Calculated properties

Compound & Symmetry & Case & Functional & Remark & Result \\
\hline
a-SiBCN (8 at.% H, Si$_{28}$B$_{24}$N$_{54}$C$_8$H$_{10}$ supercell) & - & reaction B-C + H2 → B-H + H-C of one molecule with one B-C bond, average of 3 typical bonds & PBE0-D3(BJ) on r2SCAN+rVV10 geometries & barely checked against measurements; the glass is a bond-switching model; this glass's gap and easiest reactions may be those of defects; probably about 0.2 eV too low, to judge by coupled cluster on molecules & saddle-point energy (isolated molecule + pristine glass taken as zero) 1.95 eV; E$_{TS}$ − E(lowest state of the molecule beside the bond) 1.98 eV \\
the reaction RuO(Me-amd)* → Ru(Me-amd)* + O* on Ru(10-11) & - & Me-amd: N,N'-dimethylacetamidinate & r2SCAN+rVV10//rev-vdW-DF2 & this method puts whole depositions too far uphill & reaction energy relative to isolated adsorbed species, without coadsorbate interactions 0.03 eV \\
O vacancy near the amorphous Al$_2$O$_3$/amorphous InGa$_3$Zn$_2$O$_8$ interface & - & d$_{int}$ = 0.7 Å (in a-Al$_2$O$_3$, from interface #1) & HISS & one site in one model; one charge is only metastable; the same calculation in HSE06 missed its lab check & +1/0 trap level above the valence band edge of amorphous InGa$_3$Zn$_2$O$_8$ 4.08 eV \\
an O vacancy in amorphous In-Zn oxide (In:Zn = 2:1) & - & - & HISS + transition-state theory with r2SCAN prefactors & a learned potential made the glass; not checked against measurements & standard deviation across samples of the Arrhenius activation energy of defect diffusion, charge state +2, 100 to 400 °C 0.21 eV \\
pristine Rh(111) & - & O atom (in C4MoO4; bonded to C and Mo) of reacted Mo(CO)6 (split into C4MoO4 (on Rh) and 2 × CO (on Rh)), adsorbed at an areal density of 1.01/nm² & RPBE ΔSCF on r2SCAN+rVV10 geometries & not checked against measurements; other products may be lower & O 1s XPS chemical shift (work function of the adsorbate-free surface added) from O bound to C in gas-phase molybdenum hexacarbonyl -3.75 eV \\
cobalt aluminide & Pm-3m & free-standing 3.02 nm thick (111) film, conduction along [1-21] at 300 K, 37 layers of atoms, each face ending in aluminum & r2SCAN on rescaled PBEsol geometries & not checked against measurements & Sharvin conductance per width G$_{Sh}$/W at a Fermi-level offset of -0.2 eV 15.4 G₀/nm; Sharvin conductance per width G$_{Sh}$/W at a Fermi-level offset of -0.1 eV 15.9 G₀/nm; Sharvin conductance per width G$_{Sh}$/W at a Fermi-level offset of +0.1 eV 15.4 G₀/nm; Sharvin conductance per width G$_{Sh}$/W at a Fermi-level offset of +0.2 eV 17.0 G₀/nm \\
clean (101) face of TiO$_2$ in the anatase structure & - & Cl atom (bonded to Ti of the surface) of the adsorbed product of the step MoO2Cl2 → MoO2Cl* + Cl*, adsorbed at an areal density of 0.86/nm² & r2SCAN on r2SCAN+rVV10 geometries & the product may have lower forms & ground-state QTAIM charge of Cl -0.54 e; q$_{Bader}$(Cl) with the core hole (hole charge included) 0.09 e; ΔN$_{Bader}$ of the adsorbate (core-hole state minus ground state, overestimates charge transfer) 0.30 \\
am-InGaZnO$_4$ & - & O atom (bonded to 1 In, 1 Ga and 1 Zn; 3.13 Å from the defect) at an O vacancy (charge +2; the missing O was bonded to 2 In and 2 Ga; nearest metals Ga at 2.2 Å, In at 2.3 Å, Ga at 2.3 Å, In at 2.7 Å and Zn at 3.0 Å) & r²SCAN & such values missed their lab check; a learned potential made the glass; includes a lasting rearrangement of the glass & C_Q(¹⁷O) 4.02 MHz; electric field gradient asymmetry parameter 0.53 \\
the gas-phase dissociative ionization e⁻ + WHCl3 → WCl3 + H⁺ + 2 e⁻ & - & - & r2SCAN-D4//ωB97X-D3(BJ) & not checked against measurements & thermochemical threshold at 0 K 16.48 eV \\
slab of Si(100)-(2×1) with one NH$_2$ and one H bonded to every dimer, NH$_2$ lining one side of the row and H the other & - & etch step (*Si)2(*SiH)Si(NH2) + HF(g) → (*Si)2(*SiH)SiF + NH3(g) (HF replacing NH2), computational cell spanning 1.18 nm² in the surface plane & RPBE//r2SCAN+rVV10 & not checked against measurements & energy change on adsorption of the intact reactant (negative if bound) -0.48 eV; reaction energy from separated reactants to separated products -0.91 eV; adsorbed product complex energy with respect to the isolated reactants -0.93 eV; E$_{des}$ of the gaseous product 0.02 eV \\
PdSi & Pnma & interstitial Si & r2SCAN + transition-state theory with r2SCAN vibrations & this method missed its lab check on diffusion in compounds; its lowest form is Si on Pd's site plus Pd interstitial & log10 D$_d$ ∥ b (defect diffusivity in cm²/s, T = 300 °C) -8.9 \\
Al at an Zr site in a-Zr$_{41}$Si$_{11}$N$_{48}$ & - & mean across local environments, one per site & r²SCAN & not checked against measurements; a learned potential made the glass; sites were chosen for an easy hop of the host's atom & vacancy binding energy, E$_b$, with a neighbouring Zr vacancy (positive if attractive) -0.33 eV; vacancy exchange barrier with a neighboring Zr vacancy 1.19 eV; vacancy-hop activation energy relative to Zr self-diffusion (migration barrier difference minus binding energy) -0.46 eV \\
iridium & Fm-3m & uniaxial strain ⊥ (100), zero transverse strain & r²SCAN & - & longitudinal stiffness coefficient in the linear elastic regime 634 GPa \\
osbornite (titanium nitride) & - & - & rev-vdW-DF2 & not checked against measurements & ΔG$_f$(200 °C) from Ti(s) and N$_2$(g, 1 bar), harmonic approximation -1.674 eV/atom; ΔG$_f$(300 °C) from Ti(s) and N$_2$(g, 1 bar), harmonic approximation -1.625 eV/atom; ΔG$_f$(400 °C) from Ti(s) and N$_2$(g, 1 bar), harmonic approximation -1.577 eV/atom \\
ZB indium phosphide & - & point defect $\mathrm{V_{P}}$, charge: 0 e, spin state: S = 1/2, approximate point group: -42m (D$_{2d}$) & PBEsol on HSE06 geometries & this charge is never the stable one; a mean over unlike nuclei or directions & total spin population on the In atoms 0.56 electrons; total spin population on the P atoms 0.44 electrons \\
CH$_4$ adsorbed on the CH$_3$-precovered (5.3 nm⁻²), Al/Ni-terminated NiAl(110) surface & - & 0.94 nm² of surface per periodic cell & RPBE//rev-vdW-DF2 & the same calculation in rev-vdW-DF2 missed its lab check on clean surfaces & adsorption energy ΔE$_{ads}$ (exothermic negative) 0.07 eV; adsorption energy penalty vs. the clean surface (positive = weaker binding) 0.02 eV \\
amorphous gallium zinc oxide with an atomic Ga:Zn ratio of 1:5 & - & Ga atom (neighbours O at 1.83, 1.83 and 1.87 Å; H at 1.61 Å; nearest metal Zn at 2.89 Å; 1.61 Å from the defect) at interstitial H (charge -1; as H on metal; nearest metals Ga at 1.6 Å, Zn at 2.0 Å, Zn at 2.8 Å, Zn at 2.9 Å and Zn at 3.1 Å) & HSE06 on r2SCAN geometries & such values missed their lab check; a learned potential made the glass; usually not the lowest form at this charge; includes a lasting rearrangement of the glass & ⁷¹Ga quadrupole coupling constant (C_Q) 12.0 MHz; electric field gradient asymmetry parameter 0.57 \\
aluminum & Fm-3m & free-standing 1.15 nm thick (111) film, slab of 5 atomic layers, ordered Cl adlayer (7.3 atoms/nm²) on the top surface, 300 K, transport along [1-21] & RPBE on rescaled r2SCAN geometries & not checked against measurements; the adsorbed atoms are so close that they probably repel and overlap & Sharvin conductance per width G$_{Sh}$/W at a Fermi-level offset of -0.2 eV 13.5 G₀/nm; Sharvin conductance per width G$_{Sh}$/W at a Fermi-level offset of -0.1 eV 13.1 G₀/nm; Sharvin conductance per width G$_{Sh}$/W at a Fermi-level offset of +0.1 eV 15.0 G₀/nm; Sharvin conductance per width G$_{Sh}$/W at a Fermi-level offset of +0.2 eV 14.6 G₀/nm \\
amorphous mixed oxide of indium, gallium and zinc in the atomic proportions 2:1:1 & - & O atom (neighbours Zn at 2.05 Å (which has 4 O), In at 2.08 Å (5 O), In at 2.20 Å (5 O), In at 2.36 Å (6 O); 2.45 Å from the defect) at interstitial H (charge 0; as H on metal; nearest metals Zn at 1.7 Å, In at 2.1 Å, Zn at 2.6 Å, In at 2.8 Å and In at 3.0 Å) & LAK on r2SCAN geometries & a learned potential made the glass; the structure isn't a minimum in HSE06; this form is never the stable one in HSE06 & s-projected atomic spin population (PAW sphere) 0.005 electrons; p-orbital spin population in the atom's PAW sphere 0.140 electrons \\
zinc-blende SiGe & - & point defect $\mathrm{Pd_{Si}}$, ordered alloy, lowest-energy configuration for each charge state & HSE & the same atoms are lower as another defect; the spin is unsure; not checked against measurements & hydrostatic strain-induced shift in formation energy for charge state q = 0 at ΔV/V = -1.5% 2 meV; hydrostatic strain-induced shift in formation energy for charge state q = 0 at ΔV/V = +1.5% -4 meV; change in defect formation energy at -2% biaxial strain in the (001) plane, most favorable orientation, charge state 0 -357 meV; change in defect formation energy at +2% biaxial strain in the (001) plane, most favorable orientation, charge state 0 -171 meV; formation energy at -1% strain under [110] uniaxial stress relative to the unstrained crystal, charge state 0, energetically most favourable orientation -80 meV; formation energy at +1% strain under [110] uniaxial stress relative to the unstrained crystal, charge state 0, energetically most favourable orientation -75 meV \\
ion-pair production in the gas phase (e + ZrCl(OH) → ZrCl⁺ + OH⁻ + e) & - & - & B2GP-PLYP-D3(BJ)//ωB97X-D3(BJ) & not checked against measurements; a ground state's spin is unsure & thermochemical threshold at 0 K 10.51 eV \\
Mn–Ta pair (neutral atoms, isolated) & - & lowest-energy state found, separate α and β spatial orbitals & scalar-relativistic r2SCAN & spin-contaminated, so the true ground state's may differ & number of spin-up minus spin-down electrons with the atoms 1.2 Å apart 0.00; number of spin-up minus spin-down electrons with the atoms 1.8 Å apart 0.00; number of spin-up minus spin-down electrons with the atoms 2 Å apart 0.00 \\
SiMe3(OMe) adsorbed on bare C54-TiSi2(001) & - & molecular adsorbate, areal density 0.64 nm⁻² & rev-vdW-DF2 & not checked against measurements; the thin slab distorts; the surface is metastable, as it has a lower form; at best metastable, as a reacted form is lower in r2SCAN+rVV10; a bond of the surface opens & adsorbate binding energy E$_b$ (more negative = stronger binding) -1.11 eV \\
SiH$_2$CH$_3$* → SiHCH$_3$* + H* step on ruthenium/silicon-terminated CsCl-type RuSi(110) & - & - & harmonic transition-state theory on RPBE//rev-vdW-DF2 & - & log10(k$_f$/s⁻¹) at 200 °C 7.2; log10(k$_f$/s⁻¹) at 300 °C 8.3; log10(k$_f$/s⁻¹) at 400 °C 9.1; log10(k$_{rev}$/s⁻¹) at 300 °C, per site at unit coverages 10.0 \\